When the hafnium titanate (001) surface in P2/c (7.6-Å-thick slab) is calculated with WC, the EA is 3.57 eV.
We ran PBE on the (010) surface of Sb2SeTe2 in Cm (4.2 Å film) and found that its ionization energy is 4.98 eV.
When La incorporated on the Ba sublattice in CuBa2HgO4 in P4/mmm (1 in every 8 substituted) is calculated with PBEsol, the lattice parameter a is 3.874 Å, the lattice parameter c is 9.421 Å, the mean dopant–neighbour distance over the 8 closest atoms is 2.577 Å and the ΔV/V (per-atom volumes) is -1.101 %.
When In3GaAs4 in Amm2 is calculated with PBEsol, the VRH shear modulus G is 28.63 GPa, the E_Hill is 73.74 GPa, the VRH Poisson's ratio is 0.288, the calculated Vickers hardness (empirical relation) is 4.323 GPa, the polycrystalline longitudinal sound velocity is 4.168 km s⁻¹ and the polycrystalline transverse sound velocity is 2.275 km s⁻¹.
We ran MACE-MPA-0 (machine-learned potential) on neutral antisite As on the Al sublattice in zinc-blende aluminum arsenide (As-rich environment, 54 atoms per supercell) and found that its E_form is 0.80 eV.
We ran PBEsol on Co substituting for Cu in Cu3VSe4 in P-43m (1 in 12) and found that its lattice parameter a is 5.507 Å, its mean dopant–neighbour distance over the 4 closest atoms is 2.313 Å and its ΔV/V (per-atom volumes) is -0.622 %.
When the TaVC2 (110) surface in P4/mmm (6.5-Å-thick slab) is calculated with PET-OMat-S (machine-learned potential), the surface energy per unit area is 1.16 J/m^2.
When Ga3InSb4 in P-43m is calculated with PET-OMAD-S (machine-learned potential), the VRH shear modulus G is 25.13 GPa, the E_Hill is 64.13 GPa, the C11 is 69.71 GPa, the C12 is 36.72 GPa, the C44 is 33.33 GPa and the maximum zone-centre phonon frequency ω_max of the modelled cell is 206.6 cm-1.
When Hf incorporated on the Sn sublattice in 1T-tin(IV) selenide ((0001)-oriented, in-plane biaxial strain of -1%, 1 of 9 sites doped) is calculated with PBE, the calculated largest spacing between adjacent energy levels near the Fermi level is 0.395 eV and the calculated HOMO-LUMO gap is 0.395 eV. In experiments on undoped SnSe2 (P-3m1), the band gap is 1.02 eV.
We ran HSEsol on a (100) slab of silicon dioxide (approximately 8 Å thick, with S on the outermost O sites) and found that its EA is 3.40 eV.
We ran PBE on the (11-20) surface of AlBN2 in P3m1 (4.3 Å film) and found that its average distance from each atom to its closest neighbor is 1.615 Å, its film thickness measured between the outermost atomic centers is 3.279 Å and its minimum atomic pair distance r_min is 1.424 Å.
When HfSn2GeN4 in Cm is calculated with PET-OMat-S (machine-learned potential), the V/N is 15.9 Å³ per atom.